Calculated properties

Al8 Ga2 Pd3 (#65)
functional: r2SCAN meta-GGA
N(EF): 0.20 per eV per atom

Ca2 O8 Ti3 (#186)
functional: r2SCAN meta-GGA
electron effective mass: 2.60 m0

Ag1 Ir1 Pt1 (#129)
functional: r2SCAN meta-GGA
volume per atom: 15.4 Å3/atom

Ba2Ag(PO4)2 (C2/m)
functional: r2SCAN meta-GGA
C46: 5.4 GPa

orthorhombic PdSe₂
functional: r2SCAN+rVV10
reflectance (λ = 450 nm): 40 %
reflectance (λ = 550 nm): 40 %
reflectance (λ = 633 nm): 47 %
reflectance (λ = 650 nm): 48 %

In3 Pt1 (#63)
functional: r2SCAN meta-GGA
free-carrier plasma energy without interband screening: 5.26 eV
minimum unscreened plasma energy over polarizations: 4.88 eV
first (lowest) plasmon energy: 12.56 eV
Q_LSP (−ε′/ε″) at 633 nm: 0.60
percentage of solar radiation absorbed by an opaque slab: 30 %
daylight transmission at 10 nm thickness: 15 %

SrIr2In2 (P21/m), 193Ir Mössbauer spectrum
functional: r2SCAN meta-GGA
mean isomer shift δ with respect to metallic iridium: 0.68 mm/s

BaSr2Al2Sn2 (Immm)
functional: r2SCAN meta-GGA
⟨q_Bader⟩(Ba): 1.19 e
⟨q_Bader⟩(Sr): 1.35 e
⟨q_Bader⟩(Al): 0.09 e
⟨q_Bader⟩(Sn): -2.04 e